In replacing Hf near the interface of an amorphous HfO$_{2}$ layer on amorphous In$_{2}$O$_{3}$, layer: amorphous HfO$_{2}$, distance from interface 1: 2.2 Å, bonded atoms: 6 O
functional: HSE
remark: one site in one model; shallow levels aren't counted
preferred charge state for a Fermi level at the valence band top of amorphous In$_{2}$O$_{3}$: 1 e
thermodynamically stable charge state for E$_{F}$ at the a-In$_{2}$O$_{3}$ CBM: -1 e